DFT results

- clean copper (110) surface, ordered monolayer of the amine C10H6F17N (R-NH2 → RNH2*, R = 1H,1H,2H,2H-perfluorodecyl), molecular coverage 3.19 nm⁻², 2 per periodic cell: BEEF-vdW on rev-vdW-DF2 geometries (remark: not checked against measurements) work function Φ of the uncoated substrate 4.66 eV
- clean tantalum (110) surface, ordered monolayer of the carboxylic acid C7HF5O2 (R-COOH → RCOO* + ½ H2, R = pentafluorophenyl), molecular coverage 4.35 nm⁻², 2 per periodic cell: BEEF-vdW on rev-vdW-DF2 geometries (remark: not checked against measurements) work function Φ of the uncoated substrate 5.01 eV
- bare Al(111), ordered monolayer of the alcohol C8H18O (R-OH → RO* + ½ H2, R = octyl), 3.63 molecules per nm², 1 per cell: rev-vdW-DF2 (remark: not checked against measurements) work function Φ of the uncoated substrate 4.25 eV
- bare θ-TaN(0001), ending in Ta, ordered monolayer of the amine C8H19N (R-NH2 → RNH2*, R = octyl), molecular coverage 3.84 nm⁻², 2 per periodic cell: rev-vdW-DF2 (remark: not checked against measurements) work function Φ of the uncoated substrate 5.29 eV
- bare Pt(111), ordered monolayer of the phosphonic acid C11H25O4P (R-PO(OH)2 → RPO3H* + ½ H2, R = 11-hydroxyundecyl), 5 molecules per nm², 1 per cell: optB88-vdW on rev-vdW-DF2 geometries (remark: not checked against measurements; noisy by about 0.05 eV) work function Φ of the uncoated substrate 5.99 eV
- clean silver (111) surface, ordered monolayer of the amine C12H27N (R-NH2 → RNH2*, R = dodecyl), molecular coverage 4.63 nm⁻², 1 per periodic cell: optB88-vdW on rev-vdW-DF2 geometries (remark: not checked against measurements; noisy by about 0.05 eV) work function Φ of the uncoated substrate 4.80 eV
- clean iridium (111) surface, ordered monolayer of the thiol C11H24OS (R-SH → RS* + ½ H2, R = 11-hydroxyundecyl), molecular coverage 3.93 nm⁻², 1 per periodic cell: optB88-vdW on rev-vdW-DF2 geometries (remark: not checked against measurements; noisy by about 0.05 eV) work function Φ of the uncoated substrate 5.77 eV
- bare WC(0001), ending in W, ordered monolayer of the phosphonic acid C4H11O3P (R-PO(OH)2 → RPO3H* + ½ H2, R = butyl), molecular coverage 3.42 nm⁻², 1 per periodic cell: optB88-vdW on rev-vdW-DF2 geometries (remark: not checked against measurements; noisy by about 0.05 eV) work function Φ of the uncoated substrate 5.07 eV
- clean titanium (0001) surface, ordered monolayer of the amine C4H11N (R-NH2 → RNH2*, R = butyl), molecular coverage 4.49 nm⁻², 1 per periodic cell: rev-vdW-DF2 (remark: not checked against measurements; r2SCAN+rVV10's magnetism here may be an artefact) work function Φ of the uncoated substrate 4.59 eV
- clean palladium (111) surface, ordered monolayer of the carboxylic acid C11H5F17O2 (R-COOH → RCOO* + ½ H2, R = 1H,1H,2H,2H-perfluorodecyl), molecular coverage 3.81 nm⁻², 1 per periodic cell: optB88-vdW on rev-vdW-DF2 geometries (remark: not checked against measurements; r2SCAN+rVV10's magnetism here may be an artefact; noisy by about 0.05 eV) work function Φ of the uncoated substrate 5.58 eV
- clean TiC(100), ordered monolayer of the thiol C4H10S (R-SH → RS* + ½ H2, R = butyl), molecular coverage 4.29 nm⁻², 2 per periodic cell: optB88-vdW on rev-vdW-DF2 geometries (remark: not checked against measurements; noisy by about 0.05 eV) work function Φ of the uncoated substrate 4.70 eV
- bare Ru(0001), ordered monolayer of the phosphonic acid C12H27O3P (R-PO(OH)2 → RPO3H* + ½ H2, R = dodecyl), 4.54 molecules per nm², 2 per cell: optB88-vdW on rev-vdW-DF2 geometries (remark: not checked against measurements; noisy by about 0.05 eV) work function Φ of the uncoated substrate 5.32 eV
- clean rhodium (111) surface, ordered monolayer of the phosphonic acid C8H19O3P (R-PO(OH)2 → RPO3* + H2, R = octyl), molecular coverage 4.02 nm⁻², 1 per periodic cell: optB88-vdW on rev-vdW-DF2 geometries (remark: not checked against measurements; noisy by about 0.05 eV) work function Φ of the uncoated substrate 5.46 eV
- clean rhenium (0001) surface, ordered monolayer of the amine C6H7N (R-NH2 → RNH2*, R = phenyl), molecular coverage 5.08 nm⁻², 2 per periodic cell: optB88-vdW on rev-vdW-DF2 geometries (remark: not checked against measurements; noisy by about 0.05 eV) work function Φ of the uncoated substrate 5.25 eV
- bare RuO2(110), ordered monolayer of the thiol C4H10S (R-SH → RS* + H*, R = butyl, H* on a surface anion), 2.55 molecules per nm², 1 per cell: r2SCAN+rVV10 on rev-vdW-DF2 geometries (remark: not checked against measurements; r2SCAN+rVV10's magnetism here may be an artefact) work function Φ of the uncoated substrate 5.60 eV